## single W adatom on Ti-substituted Mo(110) (Ti in 1/4 of the top layer)
r2SCAN+rVV10 results
remark: the added element's arrangement is assumed
shortest distance to an Mo atom at the transition state of the lowest-barrier hop: 2.31 Å
hTS of the easiest hop (zero at the clean surface's outermost atom): 1.76 Å
Bader charge at the transition state for the most favourable hop: -0.38 e
size of the adatom's Hirshfeld spin moment at the activated state of the easiest hop: 0.00 Bohr magnetons

## single O atom adsorbed on monolayer MoSe₂
r2SCAN+rVV10 results
shortest distance to an Mo atom at the most stable adsorption site: 1.98 Å
height above the topmost atom of the clean surface at the most stable adsorption site: -1.66 Å
Bader charge at the most stable site: -1.13 e
absolute Hirshfeld spin moment of the adatom at its most stable site: 0.00 Bohr magnetons